Calculated properties

[r2SCAN meta-GGA] Ti5VRh6 [Immm], (001) surface: surface energy σ = 2.3 J/m^2
[HSE06 hybrid DFT] trigonal Bi16LaSr7O48 [P-31m, #162]: magnetic moment per atom = 0.0 μB/atom
[r²SCAN+rVV10] cubic In8Sr19N7 [Fm-3m, #225]: modulus of rigidity = 27 GPa, Young's modulus = 66 GPa
[r2SCAN meta-GGA] tetragonal Sn3Be8VSi4P16 [I-4, #82]: E_f = -0.3 eV atom⁻¹